Calculations on hexagonal GST225 (P-3m1, No. 164) (+1% strain applied along the [1-100] axis) with rev-vdW-DF2 yield a volume of 30.3 Å³ per atom. With DFT-PBEsol, we obtain for WTaAg2 (Imm2) (at 6 GPa) a volume of 16.4 Å³ per atom. Calculations on InGa2Al2N5 (R3m, No. 160) with DFT-PBEsol yield a volume of 11.8 Å³ per atom. With DFT-r2SCAN, we obtain for Cu2MnSnTe4 (I-42m, No. 121) a volume of 29.4 Å³ per atom. Calculations on AgCuIn4 (I422, No. 97) (+3% strain applied along the [001] axis) with DFT-r2SCAN yield a volume of 21.1 Å³ per atom. Calculations on WS3 (P6/mmm) with PET-OMAD-S (machine-learned potential) yield a volume of 27.0 Å³ per atom. Calculations on CdMg5Te6 (C2, No. 5) (+1% strain applied along the [010] axis) with DFT (LDA) yield a volume of 25.8 Å³ per atom. Calculations on Y2Sc5GaN8 (P4/mmm, No. 123) with DFT-r2SCAN yield a volume of 12.1 Å³ per atom.